Calculated properties

Compound; System; Functional; Remark; Quadrupole coupling C_Q of ⁷¹Ga [MHz]
low-density a-InGaZnO4 model with ρ = 5.24 g·cm⁻³; Ga atom (bonded to 4 O at 1.82 to 1.89 Å), defect-free quenched configuration #5; r²SCAN with semicore states; "such values missed their lab check; a learned potential made the glass"; 11.9